Simulation summary

[LDA] Sn2S3Se in Imm2, S-site N (site 3 of 3), 1 in 12: net magnetic moment of the simulation cell (spin only) = 1 Bohr magnetons, max. atomic spin moment ms = 0.751 Bohr magnetons